Computed values

Crystal  Space group  Theory  Result
HfNiPdSn  F-43m  r2SCAN  avg. Bader charge (Hf) 1.64 e; avg. Bader charge (Ni) -0.66 e; avg. Bader charge (Pd) -1.02 e; avg. Bader charge (Sn) 0.04 e
Br4 Pb1 Sr1  C2/m  r2SCAN+rVV10 shifted to the HSE06 gap  index of refraction for 589 nm light polarized perpendicular to the bc-plane 1.97; n (E ∥ c, λ = 589 nm) 2.06; refractive index at 589 nm for light polarized along b 2.06
K2 Pu2 S6 U1  C2/m  r2SCAN+rVV10  Vzz(K) -1.39 ×10²¹ V/m²; K quadrupolar asymmetry parameter ηQ 0.05; abs(CQ) for K 2.03 MHz; highest nuclear quadrupole resonance frequency of potassium 1.02 MHz
As4 Hf2 Ni1 Pd3 Zr1  Pm  r2SCAN  abs(CQ) for Ni 16.5 MHz; highest nuclear quadrupole resonance frequency of nickel 8.36 MHz
Ca3SiH2  Cmcm  r2SCAN  atomic volume 20.3 Å³/atom
La1 N3 Ta1  P21/c  r2SCAN  N 2p PDOS per atom integrated over occupied states 3.9; nitrogen 2p band centre (filled states only, valence band top at zero) -3.42 eV
Na3 Nb1 Pb2 Se6  C2/m  r2SCAN+rVV10  Pb 6s PDOS per atom integrated over occupied states 1.9; lead 6s band centre (filled states only, valence band top at zero) -7.38 eV; Pb 6p PDOS per atom integrated over occupied states 1.7; Nb 4d PDOS per atom integrated over occupied states 3.8; Se 4p PDOS per atom integrated over occupied states 4.7; selenium 4p band centre (filled states only, valence band top at zero) -2.59 eV
Li2WO4-IV  C2/c  r2SCAN  average Bader volume of Li 3.1 Å^3; average Bader volume of W 8.9 Å^3; average Bader volume of O 14.2 Å^3